{"formula": "half-Heusler HfRhAs (110) surface", "sg": "F-43m", "case": "12.7 Å thick", "xc": "PBEsol", "γ_surf [J/m2]": 1.94}